r2SCAN+rVV10 run on Ru(0001) surface with a 1/4 ML p(2×2) oxygen adlayer in hcp hollow sites, surface Ru atom (bonded to 9 Ru, and to Cl of the adsorbate; 1.2 Å below the adsorbate-free surface's top heavy atom) beside intact adsorbed HCl, coverage = 0.99/nm2 (remark: at best metastable, as a reacted form is lower) finished: shortest bond length Ru-Ru = 2.58 Å, longest bond length Ru-Ru = 2.72 Å, bond length Ru-Cl (to the adsorbate) = 2.56 Å